{"formula": "amorphous indium gallium oxide with an atomic In:Ga ratio of 1:5", "case": "O atom (neighbours Ga at 1.89 Å (which has 4 O), Ga at 1.93 Å (5 O), In at 2.25 Å (6 O), Ga at 2.26 Å (5 O)), defect-free, quenched sample 6, 1 eV broadening, energy scale calibrated to ZnO's measured peak", "xc": "r²SCAN with half a core hole", "remark": "such values missed their lab check; a learned potential made the glass", "rising-edge energy at 0.25 Mb in the O K-edge absorption spectrum [eV]": 532.75, "center of mass of the O K-edge XAS spectrum between 528 and 548 eV [eV]": 538.97, "O K-edge NEXAFS peak position (1st of 2) [eV]": 536.0, "O K-edge absorption peak energy (2nd of 2 peaks) [eV]": 540.1}